Calculated properties

1. ordered WS1.5Se0.5 (R3m), under biaxial strain of -3.6% in the (0001) plane: DD-r2SCANH+SOC computed smallest direct gap 2.392 eV
2. Mn5Fe (Amm2): r²SCAN energy of formation 0.53 eV per atom
3. MnFe2Sn (P4/mmm), on the lattice of MnFe2Al: TASK density of states within about 0.4 eV of the Fermi level 0.729 states/eV per atom, spin polarisation near the Fermi level -28.03 %, largest spin moment on one atom 3.555 μB
4. TiTaMo4 (Cmmm): DFT-LDA density of states within about 0.2 eV of the Fermi level 0.581 states/eV per atom
5. RuBi2O6 (C2/m), +0.8% biaxial strain in the (100) plane: SevenNet-0 (machine-learned potential) volume 14.0 Å³ per atom
6. Pd5SrGe2 (Immm), under biaxial strain of +3.6% in the (001) plane: TM density of states within about 0.2 eV of the Fermi level 0.447 states/eV per atom
7. Bi2GeO5 (Cmc21), under biaxial strain of -2% in the (100) plane: r²SCAN longest distance from O to its first shell of neighbours 2.802 Å, strain normal to the (100) plane 1.476 %
8. GaAu2RuSc4 (R-3m): r²SCAN bulk modulus 115 GPa
9. Pt3SSe3Te2 (Cm): rev-vdW-DF2 volume 22.6 Å³ per atom
10. Al5PAs2Sb2 (I-4m2), same cell size and shape as Ga5PAs2Sb2: HSE computed band gap 1.52 eV
11. ordered CdS0.25Te0.75 (P-43m), same cell size and shape as Hg4STe3: r2SCAN+D3(BJ) computed band gap 1.01 eV
12. SrN6 (P21/m), uniaxial [100] strain of +1%: r²SCAN computed smallest direct gap 4.302 eV
13. WFeB2 (Pnma), -1% uniaxial strain along [001]: GGA-PBEsol volume 9.0 Å³ per atom
14. PO2 (P21/c): r2SCAN+D3(BJ) computed band gap 5.23 eV
15. MoNb2HfC4 (C2/m), uniaxial [001] strain of +0.75%: GGA-PBEsol density of states within about 0.2 eV of the Fermi level 0.416 states/eV per atom, energy relative to the unstrained cell 0.790 meV/atom, uniaxial stress, positive in tension 3.104 GPa
16. Pt5Ni3 (R-3m): BEEF-vdW net moment 0.47 μB per atom